Simulation summary

When CuCo2Ge2 (Pmma) is calculated with SevenNet-l3i5 (machine-learned potential), the formation energy is -0.22 eV/atom.